DFT results

Formula, System, Functional, Remark, Result
aqueous species Rh(CH₃N₅)(OH)(H₂O)₄²⁺, "octahedral, singlet, ligand bound by 1 ring N, protonated at ring N; ligand, in any protonation state: 5-aminotetrazolate", ωB97M-V/SMD//B3LYP-D4 with 12 explicit outer waters, -, net intrinsic atomic orbital charge of the outer-sphere water molecules 0.65 e
m-HfO₂, "nearest-neighbor Si_Hf–Ta_Hf pair, charge -1, atom: O with 1 Ta at 2.02 Å and 2 Hf at 2.10 to 2.12 Å, 2.0 Å from the defect", r2SCAN meta-GGA, -, QTAIM atomic charge of O in the ground state -1.25 e; Bader charge difference Δq of O (defective minus pristine crystal) 0.10 e
α-cristobalite SiO2(101) with 4.9 NH2 per nm², "N atom (in C6H18N3Sn; bonded to 2 C and Sn; one of 3 alike) of the adsorbed product of the step N-H* + Sn(NMe2)4 → N-Sn(NMe2)3* + HNMe2, coverage 0.61 per nm²", HSE06 ΔSCF on r2SCAN+rVV10 geometries, "its lab check passed, but had no case like this; one of several forms of this termination; the surface is metastable, as it has a lower form; the product may have lower forms", "N 1s core-level binding energy (CLBE, from the surface's pre-adsorption vacuum level, aligned to one measured peak) 402.57 eV"
reactant complex for gas-phase oxidative addition of H₂O to RhCl₃ to give RhH(OH)Cl₃, S = 0, PBE0-D3(BJ)//ωB97X-D3(BJ), not checked against measurements; a ground state's spin is unsure, enthalpy relative to the separated reactants at 298 K -94.8 kJ/mol